compound  space group  system  theory  remark  result  expt.
NbW4Mo  C2/m  at 6 GPa  GGA-PBEsol  -  calculated energy band gap 0.00 eV  -
InTi6Si  P-6m2  -  r²SCAN  -  DOS near EF (about ±0.2 eV) 0.728 states/eV per atom  -
tin(II) bromide  C2/m  -  r2SCAN+rVV10  -  volume per atom 31.2 Å3/atom  -
Al2In3As4Sb  R3m  -  GFN1-xTB (tight binding)  -  lowest optical-branch frequency at the BZ center (negative for an imaginary mode) -37.99 cm⁻¹  -
silicon diselenide  I-42d  +3.6% biaxial strain in (001), no Poisson relaxation  r²SCAN  -  strain energy per atom 8.766 meV/atom; direction-averaged in-plane stress σip (positive for tension) 1.408 GPa  -
Au2Ni4MnMgN2  I4/mmm  ε_biax = -3% in the (100) plane  HSE  not the ground state  DOS near EF (about ±0.2 eV) 0.141 states/eV per atom; spin polarization near the Fermi level -17.37 %; highest spin moment of any atom 3.402 μ_B  -
arsenic triselenide  R-3m  +3.6% biaxial strain in (0001), no Poisson relaxation  r2SCAN+D3(BJ)  -  calculated energy band gap 0.35 eV  unstrained As2Se3 (phase not stated): optical gap = 1.78 eV (single crystal, 298 K, photon energy where absorption coefficient is 100 cm-1)
ZnAuPd  I4mm  -  r2SCAN+rVV10  -  formation energy -0.37 eV atom⁻¹  -